crystal  symmetry  theory  result
ScRh₆P₄  P6̄  DFT (r2SCAN)  nearest neighbours (Rh–P) 2.23 Å; nearest neighbours (Sc–P) 2.87 Å
C₁₄H₁₀N₄O₆  P2₁/c  r2SCAN+rVV10  nearest neighbours (H–N) 1.02 Å; nearest neighbours (C–H) 1.08 Å; nearest neighbours (O–N) 1.22 Å; nearest neighbours (C–O) 1.24 Å; nearest neighbours (C–C) 1.38 Å
Y₂Ru₃PtSi₄  P4̄m2  DFT (r2SCAN)  nearest neighbours (Ru–Si) 2.36 Å; nearest neighbours (Pt–Si) 2.42 Å; nearest neighbours (Y–Ru) 3.14 Å
BaHfS3  Pm-3m  r2SCAN+rVV10  nearest neighbours (Hf–S) 2.49 Å; nearest neighbours (Ba–S) 3.52 Å
C₁₀H₆Br₄Cl₂HgN₂  P4̄b2  r2SCAN+rVV10  nearest neighbours (C–H) 1.08 Å; nearest neighbours (C–N) 1.33 Å; nearest neighbours (C–C) 1.39 Å; nearest neighbours (C–Br) 1.89 Å; nearest neighbours (Hg–N) 2.38 Å; nearest neighbours (H–Cl) 2.63 Å
C24H28Nd2O26  P-1  r2SCAN+rVV10  nearest neighbours (H–O) 0.97 Å; nearest neighbours (H–C) 1.08 Å; nearest neighbours (C–O) 1.26 Å; nearest neighbours (C–C) 1.38 Å; nearest neighbours (Nd–O) 2.39 Å
Co3RhIr2  P21/m  DFT (r2SCAN)  nearest neighbours (Co–Ir) 2.58 Å; nearest neighbours (Co–Rh) 2.59 Å
Co₃S₈  R3̄  DFT (r2SCAN)  nearest neighbours (S–S) 2.07 Å; nearest neighbours (Co–S) 2.28 Å
HfZrSi  Fmmm  DFT (r2SCAN)  nearest neighbours (Si–Si) 2.62 Å; nearest neighbours (Hf–Si) 2.80 Å; nearest neighbours (Zr–Si) 2.82 Å
Cs₄TlSbCl₁₂  I4₁/amd  r2SCAN+rVV10  nearest neighbours (Sb–Cl) 2.40 Å; nearest neighbours (Tl–Cl) 2.60 Å; nearest neighbours (Cs–Cl) 3.48 Å
Ti₄PtN₂  Cmcm  DFT (r2SCAN)  nearest neighbours (Ti–N) 2.08 Å; nearest neighbours (Ti–Pt) 2.54 Å
LiTlPu2S4  Cmcm  DFT (r2SCAN)  nearest neighbours (Li–S) 2.37 Å; nearest neighbours (Pu–S) 2.77 Å; nearest neighbours (Tl–S) 3.18 Å
Cr₄Se₃S₃  R3  DFT (r2SCAN)  nearest neighbours (Cr–S) 2.41 Å; nearest neighbours (Cr–Se) 2.49 Å
CsTl₂CeF₆  P2₁/c  r2SCAN+U  nearest neighbours (Ce–F) 2.30 Å; nearest neighbours (Tl–F) 2.65 Å; nearest neighbours (Cs–F) 2.92 Å
Y₃RhO₆  R3̄  DFT (r2SCAN)  nearest neighbours (Rh–O) 2.06 Å; nearest neighbours (Y–O) 2.22 Å
V₂MoPt₈  C2/m  DFT (r2SCAN)  nearest neighbours (V–Pt) 2.63 Å; nearest neighbours (Pt–Pt) 2.68 Å; nearest neighbours (Mo–Pt) 2.75 Å
Nb2WAu  Cmmm  DFT (r2SCAN)  nearest neighbours (Au–Au) 2.77 Å; nearest neighbours (Nb–Nb) 2.77 Å; nearest neighbours (W–W) 2.77 Å
Pd₉PtBi₂  P4/mmm  DFT (r2SCAN)  nearest neighbours (Pd–Pd) 2.78 Å; nearest neighbours (Pd–Pt) 2.78 Å; nearest neighbours (Pd–Bi) 2.82 Å
RbMnBeAs₂  I4̄m2  DFT (r2SCAN)  nearest neighbours (Be–As) 2.43 Å; nearest neighbours (Mn–As) 2.43 Å; nearest neighbours (Rb–As) 3.59 Å
Ti7MoN8  Fm-3m  DFT (r2SCAN)  nearest neighbours (Ti–N) 2.08 Å; nearest neighbours (Mo–N) 2.16 Å
GaBi₃  Pm3̄m  r2SCAN+rVV10  nearest neighbours (Ga–Bi) 3.43 Å
SrYRh₆B₄  Pmmm  DFT (r2SCAN)  nearest neighbours (Rh–B) 2.17 Å; nearest neighbours (Sr–Sr) 2.95 Å; nearest neighbours (Y–Y) 2.95 Å
ScNb₂Mn₃  P4/mmm  DFT (r2SCAN)  nearest neighbours (Nb–Mn) 2.64 Å; nearest neighbours (Sc–Mn) 3.04 Å
Y₂Co₃Ru  R3̄m  DFT (r2SCAN)  nearest neighbours (Co–Ru) 2.57 Å; nearest neighbours (Y–Co) 2.98 Å
Ag₂F₅  C2/c  DFT (r2SCAN)  nearest neighbours (Ag–F) 1.96 Å
LaNi₅Si₃  Cmcm  DFT (r2SCAN)  nearest neighbours (Ni–Si) 2.22 Å; nearest neighbours (La–Si) 3.15 Å
KAl(CO₃)₂  R3̄  DFT (r2SCAN)  nearest neighbours (C–O) 1.28 Å; nearest neighbours (Al–O) 1.90 Å; nearest neighbours (K–O) 2.71 Å
PdTe (palladium monotelluride)  Imm2  DFT (r2SCAN)  nearest neighbours (Pd–Te) 2.60 Å
ZrPd15In4  P4/mmm  DFT (r2SCAN)  nearest neighbours (Pd–In) 2.81 Å; nearest neighbours (Pd–Pd) 2.81 Å; nearest neighbours (Zr–Pd) 2.81 Å
MgFe₄Sn₆  I4̄2m  DFT (r2SCAN)  nearest neighbours (Fe–Fe) 2.50 Å; nearest neighbours (Fe–Sn) 2.60 Å; nearest neighbours (Mg–Sn) 3.11 Å
Ag₃Au₃Ga₂  Cmcm  DFT (r2SCAN)  nearest neighbours (Au–Ga) 2.58 Å; nearest neighbours (Ag–Au) 2.78 Å
Sc6Te3SeS2  C2/m  DFT (r2SCAN)  nearest neighbours (Sc–S) 2.57 Å; nearest neighbours (Sc–Se) 2.72 Å; nearest neighbours (Sc–Te) 2.90 Å